First-principles data

DFT (LDA) predicts that ZrTiS4 (P-1) has a ΔH_mix relative to TiS2 (P21/c) and ZrS2 (P21/c) of 15.13 meV/atom.